DFT results

HfZrTiGeO8 [Pmmm] by WC (remark: doubtful: the cell and its end members may not have kept one structure) => energy of mixing from Hf2TiGeO8 and Zr2TiGeO8 in the Pmmm structure 0.246 meV/atom